Computed values

DFT (PBEsol) gives Fe in No. 229 (fully relaxed (123)[-1-11] shear deformation) an ε_⊥ (normal to the slip plane) at shear strain γ = 1.4% of 0.1 %, an ε_⊥ (normal to the slip plane) at shear strain γ = 3.5% of 0.4 %, an ε_⊥ (normal to the slip plane) at shear strain γ = 7% of 1.0 %, an ε_⊥ (normal to the slip plane) at shear strain γ = 10.5% of 1.6 %, an ε_⊥ (normal to the slip plane) at shear strain γ = 14% of 2.4 % and an ε_⊥ (normal to the slip plane) at shear strain γ = 17.5% of 3.1 %.